Calculated properties

## aqueous [ZrF(OH)4(H2O)]⁻, distorted octahedral, singlet
ωB97M-V/SMD//B3LYP-D4 with no outer waters results
Zr-F bond order (Wiberg): 0.56
smallest WBI between Zr and coordinated OH⁻: 0.67
WBI_max(Zr–OH): 0.77
Zr–O(H2O) WBI: 0.24